Computed values

compound & space group & system & functional & mean atomic volume [Å3/atom] \\
\hline
LiHg2BSe4 & I-4 & +3% biaxial strain in the (001) plane & PET-MAD-S 1.6 (machine-learned potential) & 23.7 \\